Computed values

HfTi4N5 (#87), -3% isotropic strain within the (100) plane; r2SCAN; DOS within ~0.2 eV of EF 0.409 states/eV per atom; average of the two in-plane principal stresses (tension taken as positive) -21.84 GPa
TiGeO4 (#113), -0.75% isotropic strain within the (001) plane; rigid-ion Morse (force field); E_strain 1.718 meV/atom; average of the two in-plane principal stresses (tension taken as positive) -3.668 GPa